DFT results

1. Mg5Pd4Ni (P4/mmm), (101) surface, 11.8 Å film: LDA work function 3.63 eV
2. 4Hc-TaSe2 (P63mc), Te substituting for Se (site 2 of 4), 1 in 24: HISS density of states within about 0.4 eV of the Fermi level 0.531 states/eV per atom
3. (10-10)-oriented hexagonal Sn2In3RhSr3 surface (P-62m, no. 189), 6.7 Å film: HISS work function 3.56 eV
4. rhombohedral Al8PAs3Sb4 (R3m, no. 160): PET-OMat-S+D3(BJ) (machine-learned potential) shear modulus (Hill average) 32.83 GPa, Young's modulus (Hill average) 83.87 GPa, elastic constant C11 110.1 GPa, elastic constant C12 39.34 GPa, elastic constant C13 35.55 GPa, elastic constant C33 124.7 GPa
5. orthorhombic Al2PdPtZr2 (Amm2, no. 38): PET-OMAD-S (machine-learned potential) volume 16.8 Å³ per atom
6. tetragonal AuIrY2C (P4/mmm, no. 123): PBEsol density of states within about 0.4 eV of the Fermi level 0.380 states/eV per atom, shear modulus (Hill average) 64.77 GPa, Young's modulus (Hill average) 167.3 GPa, elastic constant C11 223.5 GPa, elastic constant C12 46.83 GPa, elastic constant C13 65.03 GPa
7. (001)-oriented orthorhombic Nb2MgS4 surface (Pnnm, no. 58), 6.7 Å film: HSE06 calculated band gap 0.55 eV
8. K3ScH6 (C2/m): PBEsol formation energy -0.28 eV per atom
9. Co7Ti2, (001)-oriented slab, about 12 Å thick, with Ir for the outermost Co: r2SCAN (remark: doubtful) density of states within about 0.2 eV of the Fermi level 0.905 states/eV per atom, spin polarisation near the Fermi level -30.14 %, largest spin moment on one atom 1.817 μB
10. ZrTiSn2Te8 (Cm): PET-OMAD-S (machine-learned potential) (remark: doubtful: it includes the strain energy of another functional's geometry) energy of mixing from TiSnTe4 and ZrSnTe4 in the Cmc21 structure 1.644 meV/atom
11. tetragonal Ga4Cd3PtSr2 (P-4m2, no. 115): r2SCAN+SOC density of states within about 0.4 eV of the Fermi level 0.400 states/eV per atom
12. Hf3RhAu2Al3 (P-62m): PBEsol elastic constant C33 224.6 GPa, elastic constant C44 101.2 GPa, Poisson's ratio (Hill average) 0.302, longitudinal speed of sound in a polycrystal 4.668 km/s, transverse speed of sound in a polycrystal 2.487 km/s, elastic Debye temperature 319.4 K
13. SrMgAg2Ga2, (10-10) film, about 12 Å thick: vdW-DF3-opt1 (remark: doubtful) density of states within about 0.2 eV of the Fermi level 0.537 states/eV per atom
14. (110)-oriented Heusler GaPd2Sc surface, 20.0 Å film: r2SCAN surface energy 1.27 J/m²
15. rhombohedral SnSi7C8 (R3m, no. 160): r2SCAN lattice constant a 3.139 Å, lattice constant c 61.87 Å
16. (010)-oriented monoclinic CuNbTe2 surface (P21/m, no. 11), 5.7 Å film: r2SCAN mean distance to the nearest neighbour 2.566 Å, distance between the film's outermost nuclei 4.711 Å, shortest distance between two atoms 2.464 Å
17. (001)-oriented cubic BiPtSe surface (P213, no. 198), 6.4 Å film: PET-MAD-S 1.6 (machine-learned potential) surface energy 0.50 J/m²
18. rhombohedral CoFe2Mn2 (R3m, no. 160): PBEsol lattice constant a 2.420 Å, lattice constant c 29.73 Å, density 9.265 g/cm³, mean distance to the nearest neighbour 2.407 Å, shortest distance between two atoms 2.388 Å
19. wurtzite indium monoarsenide, Cd atom occupying an In lattice site, 1 in 18: HSE06 (remark: doubtful) substitution energy 1.08 eV
20. rhombohedral In5Te2SeS2 (R-3m, no. 166): r2SCAN (remark: doubtful) density of states within about 0.2 eV of the Fermi level 0.352 states/eV per atom
21. tetragonal Al2Ga2InN5 (I4mm, no. 107), neutral In monovacancy, 50-atom cell: r2SCAN+SOC calculated widest gap near the Fermi level 1.171 eV, calculated gap between filled and empty levels 0.000 eV
22. orthorhombic Cu14AuRh (Amm2, no. 38): r2SCAN lattice constant a 8.324 Å, lattice constant b 5.288 Å, lattice constant c 8.792 Å
23. Mg2Hg5Te7 (Cm): r2SCAN calculated gap between filled and empty levels 0.017 eV
24. tetragonal AuPtCa2N (P4/mmm, no. 123), neutral N monovacancy, 30-atom cell: r2SCAN density of states within about 0.4 eV of the Fermi level 0.408 states/eV per atom